Calculated properties

[PET-OMat-S (machine-learned potential)] NbRh2Co (space group Ama2): K0 = 219 GPa
[SG4] Cs3K3P2 (space group R-3m) (remark: without LO-TO splitting): highest Γ-point phonon frequency = 219 cm⁻¹